Calculated properties

crystal	space group	system	theory	remark	slope of defect formation energy vs. (001) biaxial tensile strain, charge state +1, Fermi level at VBM [meV/%]	strain derivative of the defect formation energy under uniaxial tension along [100], charge state +1, Fermi level at the VBM [meV/%]
θ-Al2O3	No. 12	fluorine–magnesium defect pair (F_O–Mg_Al), lowest formation energy configuration for each q	HSEsol	the supercell may bias an open shell's anisotropy; not checked against measurements	-135	-24